First-principles data

At the PBEsol level, lead substituting for silver (PbAg) in Ba-Sr-Ag compound Ba₂SrAg₆ in No. 191 (Pb doping level: 8.33%) shows a density of states within about 0.4 eV of the Fermi level of 0.491 states/eV per atom.
At the rev-vdW-DF2 level, CuAu-type IrNb shows a density of states within about 0.4 eV of the Fermi level of 0.833 states/eV per atom.
At the r2SCAN level, Sn2GeSi4C3 in Cm shows a density of states within about 0.4 eV of the Fermi level of 0.159 states/eV per atom.
At the r²SCAN+D3(BJ) level, Nb substituting for Ta in TaPt2Se6 in P-3m1 (1 in 4) shows a density of states within about 0.4 eV of the Fermi level of 0.244 states/eV per atom.
According to r²SCAN+SOC, a neutral molybdenum antisite on the iridium site (MoIr) in Mo-Ir-Cu compound Mo₆IrCu in No. 200 (calculated in a cell of 32 atoms) has a density of states within about 0.4 eV of the Fermi level of 0.888 states/eV per atom.
According to PBEsol, a neutral native carbon interstitial (Cᵢ) in titanium niobium aluminum carbide Ti₃Nb₂Al₂C₃ in No. 166 (calculated in a cell of 40 atoms) has a density of states within about 0.4 eV of the Fermi level of 0.375 states/eV per atom.
According to r²SCAN+SOC, a neutral yttrium antisite on the indium site (YIn) (next to 6 Rh) in Y-Rh-Pd-In compound Y₂Rh₃PdIn₂ in No. 156 (calculated in a cell of 32 atoms) has a density of states within about 0.4 eV of the Fermi level of 0.583 states/eV per atom.
According to HSE06, the hafnium tantalum tungsten carbide HfTa₂WC₄ in No. 160 has a density of states within about 0.4 eV of the Fermi level of 0.243 states/eV per atom.
According to r2SCAN, gallium substituting for mercury (GaHg) in Cu₂HgS₂SnTe₂ in No. 42 (1 of 4 replaced) has a density of states within about 0.4 eV of the Fermi level of 0.165 states/eV per atom.
At the WC level, a neutral indium-site vacancy (VIn) in rhodium nickel indium carbide Rh₂NiInC in No. 123 (calculated in a cell of 30 atoms) shows a density of states within about 0.4 eV of the Fermi level of 0.503 states/eV per atom.
According to optB88-vdW, Hf2PbC in P63/mmc has a density of states within about 0.4 eV of the Fermi level of 0.375 states/eV per atom.
According to HSE06, a neutral barium-site vacancy (VBa) (site 1 of 2) in barium iridium oxide Ba₂IrO₆ in No. 186 (calculated in a cell of 54 atoms) has a density of states within about 0.4 eV of the Fermi level of 0.454 states/eV per atom.
At the LDA level, the Hf-Re compound HfRe₂ in No. 194 shows a density of states within about 0.4 eV of the Fermi level of 0.882 states/eV per atom.
According to PBEsol, a neutral sulfur-site vacancy (VS) in S₂Sc₄Se in No. 166 (calculated in a cell of 28 atoms) has a density of states within about 0.4 eV of the Fermi level of 0.673 states/eV per atom.
At the PBEsol level, the copper zinc gallium telluride Cu₂ZnGaTe₄ in No. 121 shows a density of states within about 0.4 eV of the Fermi level of 0.419 states/eV per atom.
According to r2SCAN, a neutral zinc antisite on the hafnium site (ZnHf) in Sc-Hf-Zn compound ScHfZn₂ in No. 123 (calculated in a cell of 32 atoms) has a density of states within about 0.4 eV of the Fermi level of 0.655 states/eV per atom.
At the LDA level, the strontium gallium arsenide Sr₃Ga₂As₄ in No. 12 shows a density of states within about 0.4 eV of the Fermi level of 0.099 states/eV per atom.
At the MS0 level, hafnium substituting for niobium (HfNb) (site 2 of 7) in Ti-Nb compound Ti₃Nb₁₃ in No. 38 (Hf doping level: 3.85%) shows a density of states within about 0.4 eV of the Fermi level of 1.431 states/eV per atom.
According to MS0, the lithium iron lead oxide LiFePb₂O₆ in No. 146 has a density of states within about 0.4 eV of the Fermi level of 0.164 states/eV per atom, a spin polarisation near the Fermi level of -70.89 % and a largest spin moment on one atom of 1.054 μB.
At the SCAN+rVV10 level, Fe2PtPdSiGe in P4mm shows a density of states within about 0.4 eV of the Fermi level of 0.636 states/eV per atom, a spin polarisation near the Fermi level of -57.49 % and a largest spin moment on one atom of 2.356 μB.
At the PBEsol level, a neutral Cu-on-Al antisite (12-fold site) in IrCu2Al4 in Cmmm (28-atom cell) shows a density of states within about 0.4 eV of the Fermi level of 0.255 states/eV per atom.
At the r2SCAN level, a neutral nickel-site vacancy (VNi) (12-fold site) in nickel indium nitride Ni₆In₂N in No. 123 (calculated in a cell of 36 atoms) shows a density of states within about 0.4 eV of the Fermi level of 0.692 states/eV per atom.
According to PBEsol, a neutral iron antisite on the palladium site (FePd) (next to 4 Hf and 8 Pd) in Hf-Fe-Pd compound HfFePd₆ in No. 123 (calculated in a cell of 32 atoms) has a density of states within about 0.4 eV of the Fermi level of 0.730 states/eV per atom, a spin polarisation near the Fermi level of -49.52 %, a net spin moment of the cell of 20.56 μB and a largest spin moment on one atom of 3.347 μB.
At the r2SCAN level, silver substituting for ruthenium (AgRu) (site 5 of 5) in Ru-Co compound Ru₅Co in No. 164 (Ag doping level: 10%) shows a density of states within about 0.4 eV of the Fermi level of 0.840 states/eV per atom, a spin polarisation near the Fermi level of -7.00 %, a net spin moment of the cell of 3.26 μB and a largest spin moment on one atom of 1.823 μB.